| Formula | Space group | System | Functional | Remark | Result | experimental value |
|---|---|---|---|---|---|---|
| YOs2Al2B | P4/mmm | - | PET-OMat-S (machine-learned potential) | - | elastic stiffness c44 62.64 GPa; Poisson's ratio (Voigt–Reuss–Hill average) 0.248; aggregate compressional wave velocity VP 5.543 km s⁻¹; aggregate shear-wave velocity VS 3.208 km s⁻¹; Debye temperature from elastic constants 419.4 K | - |
| TlPbGaCl6 | P3 | - | PET-MAD-S 1.6 (machine-learned potential) | - | elastic stiffness c44 1.58 GPa; Poisson's ratio (Voigt–Reuss–Hill average) 0.343 | - |
| Pd4PtAg4 | I4/mmm | - | MACE-MPA-0 (machine-learned potential) | - | elastic stiffness c44 65.47 GPa; Γ-point frequency of the computational cell's topmost phonon branch 159.5 cm⁻¹; mixing energy relative to Pd5Ag4 and Pt5Ag4 in the I4/mmm structure -13.55 meV/atom; Poisson's ratio (Voigt–Reuss–Hill average) 0.342; aggregate compressional wave velocity VP 3.891 km s⁻¹; aggregate shear-wave velocity VS 1.905 km s⁻¹ | - |
| Sc2ZnGeO6 | R3 | - | rigid-ion Morse (force field) | - | elastic stiffness c44 79.80 GPa; Poisson's ratio (Voigt–Reuss–Hill average) 0.278; aggregate compressional wave velocity VP 7.681 km s⁻¹; aggregate shear-wave velocity VS 4.262 km s⁻¹; Debye temperature from elastic constants 640.3 K | - |
| SrCd2N2 | P-3m1 | - | DFT (PBEsol) | - | elastic stiffness c44 61.05 GPa; Poisson's ratio (Voigt–Reuss–Hill average) 0.268; aggregate compressional wave velocity VP 4.959 km s⁻¹; aggregate shear-wave velocity VS 2.794 km s⁻¹; Debye temperature from elastic constants 365.1 K | - |
| NaLaTe2 | R3m | - | PET-MAD-S 1.6 (machine-learned potential) | - | elastic stiffness c44 2.98 GPa; Poisson's ratio (Voigt–Reuss–Hill average) 0.358; aggregate compressional wave velocity VP 2.895 km s⁻¹; aggregate shear-wave velocity VS 1.363 km s⁻¹; Debye temperature from elastic constants 138.6 K | - |
| GaAl3SbAs3 | P3m1 | - | PET-OMat-S+D3(BJ) (machine-learned potential) | - | elastic stiffness c44 28.40 GPa; Poisson's ratio (Voigt–Reuss–Hill average) 0.279; HV (empirical estimate) 5.061 GPa; aggregate compressional wave velocity VP 5.082 km s⁻¹; aggregate shear-wave velocity VS 2.812 km s⁻¹; Debye temperature from elastic constants 321.8 K | - |
| InAl5P4Bi2 | P3m1 | - | PET-MAD-S 1.6 (machine-learned potential) | - | elastic stiffness c44 24.89 GPa; Poisson's ratio (Voigt–Reuss–Hill average) 0.311; aggregate compressional wave velocity VP 4.718 km s⁻¹; aggregate shear-wave velocity VS 2.473 km s⁻¹; Debye temperature from elastic constants 283.1 K | - |
| Zr3HfCN3 | I4mm | - | MACE-MPA-0 (machine-learned potential) | - | elastic stiffness c44 136.2 GPa; Poisson's ratio (Voigt–Reuss–Hill average) 0.244; aggregate compressional wave velocity VP 7.348 km s⁻¹; aggregate shear-wave velocity VS 4.277 km s⁻¹; Debye temperature from elastic constants 612.9 K | - |
| Ta2WNb | F-43m | - | DFT (PBEsol) | - | elastic stiffness c44 66.98 GPa; Poisson's ratio (Voigt–Reuss–Hill average) 0.359; aggregate compressional wave velocity VP 4.570 km s⁻¹; aggregate shear-wave velocity VS 2.143 km s⁻¹; Debye temperature from elastic constants 279.4 K | - |
| InPSnS | R3m | - | PET-OMat-S (machine-learned potential) | - | elastic stiffness c44 20.03 GPa; Poisson's ratio (Voigt–Reuss–Hill average) 0.321; aggregate compressional wave velocity VP 3.301 km s⁻¹; aggregate shear-wave velocity VS 1.695 km s⁻¹; Debye temperature from elastic constants 188.0 K | - |
| CsInF2Cl2 | P4/mmm | - | PET-MAD-S 1.6 (machine-learned potential) | - | elastic stiffness c44 13.11 GPa; Poisson's ratio (Voigt–Reuss–Hill average) 0.304; aggregate compressional wave velocity VP 4.179 km s⁻¹; aggregate shear-wave velocity VS 2.218 km s⁻¹; Debye temperature from elastic constants 251.3 K | - |
| ScInAl2O6 | P-3m1 | - | MACE-MPA-0 (machine-learned potential) | - | elastic stiffness c44 125.4 GPa; Poisson's ratio (Voigt–Reuss–Hill average) 0.283; aggregate compressional wave velocity VP 8.159 km s⁻¹; aggregate shear-wave velocity VS 4.487 km s⁻¹; Debye temperature from elastic constants 670.8 K | - |
| LaScIn4 | P6/mmm | - | SevenNet-0 (machine-learned potential) | - | elastic stiffness c44 12.31 GPa; Poisson's ratio (Voigt–Reuss–Hill average) 0.417; aggregate compressional wave velocity VP 2.967 km s⁻¹; aggregate shear-wave velocity VS 1.117 km s⁻¹; Debye temperature from elastic constants 128.0 K | - |
| Pb7Se4Te3 | R3m | - | MACE-MPA-0 (machine-learned potential) | - | elastic stiffness c44 30.85 GPa; Poisson's ratio (Voigt–Reuss–Hill average) 0.280; aggregate compressional wave velocity VP 2.973 km s⁻¹; aggregate shear-wave velocity VS 1.644 km s⁻¹; Debye temperature from elastic constants 171.1 K | - |
| Ti4Cr | I4/m | - | SevenNet-l3i5 (machine-learned potential) | - | elastic stiffness c44 0.89 GPa; Poisson's ratio (Voigt–Reuss–Hill average) 0.467; aggregate compressional wave velocity VP 4.821 km s⁻¹; aggregate shear-wave velocity VS 1.194 km s⁻¹; Debye temperature from elastic constants 161.4 K | - |
| WIrGe | F-43m | - | HSE06 hybrid DFT | - | elastic stiffness c44 74.84 GPa; Poisson's ratio (Voigt–Reuss–Hill average) 0.381; aggregate compressional wave velocity VP 4.728 km s⁻¹; aggregate shear-wave velocity VS 2.072 km s⁻¹; Debye temperature from elastic constants 270.5 K | - |
| Nb2VMo | Fm-3m | - | BLYP | - | elastic stiffness c44 18.12 GPa; Poisson's ratio (Voigt–Reuss–Hill average) 0.414; aggregate compressional wave velocity VP 5.248 km s⁻¹; aggregate shear-wave velocity VS 2.008 km s⁻¹; Debye temperature from elastic constants 263.5 K | - |
| SnGeSSe3 | P3m1 | - | rVV10 | - | elastic stiffness c44 7.84 GPa; Poisson's ratio (Voigt–Reuss–Hill average) 0.311 | - |
| PtCu4 | I4/m | - | EAM (force field) | - | elastic stiffness c44 85.26 GPa; Poisson's ratio (Voigt–Reuss–Hill average) 0.339; aggregate compressional wave velocity VP 4.240 km s⁻¹; aggregate shear-wave velocity VS 2.094 km s⁻¹; Debye temperature from elastic constants 308.0 K | - |
| MgScPtZn | F-43m | - | DFT-LDA | - | elastic stiffness c44 72.18 GPa; Poisson's ratio (Voigt–Reuss–Hill average) 0.332; aggregate compressional wave velocity VP 4.552 km s⁻¹; aggregate shear-wave velocity VS 2.284 km s⁻¹; Debye temperature from elastic constants 301.7 K | - |
| WCu4 | I4/m | - | MACE-MPA-0 (machine-learned potential) | doubtful: it relaxed to a cell whose proportions differ from the given one's by over 8% | elastic stiffness c44 91.00 GPa; Poisson's ratio (Voigt–Reuss–Hill average) 0.359; aggregate compressional wave velocity VP 4.688 km s⁻¹; aggregate shear-wave velocity VS 2.199 km s⁻¹; Debye temperature from elastic constants 316.2 K | - |
| K5AuO2Te | P4/mmm | - | MACE-MPA-0+D3(BJ) (machine-learned potential) | - | elastic stiffness c44 6.52 GPa; Poisson's ratio (Voigt–Reuss–Hill average) 0.303; aggregate compressional wave velocity VP 3.327 km s⁻¹; aggregate shear-wave velocity VS 1.768 km s⁻¹; Debye temperature from elastic constants 190.8 K | - |
| wurtzite zinc selenide | P63mc | at 3 gigapascals | PET-OMAD-S (machine-learned potential) | - | elastic stiffness c44 22.55 GPa; Poisson's ratio (Voigt–Reuss–Hill average) 0.336; aggregate compressional wave velocity VP 4.451 km s⁻¹; aggregate shear-wave velocity VS 2.211 km s⁻¹; Debye temperature from elastic constants 265.9 K | ZnSe (F-43m) at ambient pressure: longitudinal speed of sound 4.27 km/s (298 K), transverse speed of sound 2.46 km/s, Debye temperature 271 K; ZnSe (sphalerite, F-43m) at ambient pressure: Poisson's ratio 0.28 (CVD material) |
| Cs2IrClBr5 | I4mm | - | PET-OMat-S (machine-learned potential) | - | elastic stiffness c44 6.08 GPa; Poisson's ratio (Voigt–Reuss–Hill average) 0.260; aggregate compressional wave velocity VP 1.806 km s⁻¹; aggregate shear-wave velocity VS 1.028 km s⁻¹; Debye temperature from elastic constants 102.8 K | - |
| Sc2Ni3Pt | R-3m | - | SevenNet-l3i5 (machine-learned potential) | - | elastic stiffness c44 44.50 GPa; Poisson's ratio (Voigt–Reuss–Hill average) 0.353; aggregate compressional wave velocity VP 5.009 km s⁻¹; aggregate shear-wave velocity VS 2.387 km s⁻¹; Debye temperature from elastic constants 326.5 K | - |
| ordered In0.8Al0.2Sb | R3m | - | PET-OMAD-S (machine-learned potential) | - | elastic stiffness c44 18.98 GPa; Poisson's ratio (Voigt–Reuss–Hill average) 0.281; HV (empirical estimate) 3.262 GPa; aggregate compressional wave velocity VP 3.613 km s⁻¹; aggregate shear-wave velocity VS 1.994 km s⁻¹; Debye temperature from elastic constants 205.2 K | - |
| OsPdAs | F-43m | - | HSE06 hybrid DFT | - | elastic stiffness c44 73.87 GPa; Poisson's ratio (Voigt–Reuss–Hill average) 0.321; aggregate compressional wave velocity VP 5.148 km s⁻¹; aggregate shear-wave velocity VS 2.644 km s⁻¹; Debye temperature from elastic constants 352.1 K | - |
| ReNi5 | P-62m | - | PET-OMat-S (machine-learned potential) | - | elastic stiffness c44 66.32 GPa; Poisson's ratio (Voigt–Reuss–Hill average) 0.330; aggregate compressional wave velocity VP 5.509 km s⁻¹; aggregate shear-wave velocity VS 2.777 km s⁻¹; Debye temperature from elastic constants 412.1 K | - |
| Mg2Cd2S3Se | P3m1 | - | PET-OMat-S (machine-learned potential) | - | elastic stiffness c44 16.04 GPa; Poisson's ratio (Voigt–Reuss–Hill average) 0.346; aggregate compressional wave velocity VP 4.510 km s⁻¹; aggregate shear-wave velocity VS 2.187 km s⁻¹; Debye temperature from elastic constants 248.6 K | - |
| Fr5HF4 | I4/m | - | PET-MAD-S 1.6 (machine-learned potential) | - | elastic stiffness c44 8.27 GPa; Poisson's ratio (Voigt–Reuss–Hill average) 0.316; aggregate compressional wave velocity VP 2.322 km s⁻¹; aggregate shear-wave velocity VS 1.204 km s⁻¹; Debye temperature from elastic constants 128.8 K | - |
| MgCd3SeTe3 | P3m1 | - | PET-MAD-S 1.6 (machine-learned potential) | - | elastic stiffness c44 8.84 GPa; Poisson's ratio (Voigt–Reuss–Hill average) 0.370; aggregate compressional wave velocity VP 3.218 km s⁻¹; aggregate shear-wave velocity VS 1.460 km s⁻¹; Debye temperature from elastic constants 152.5 K | - |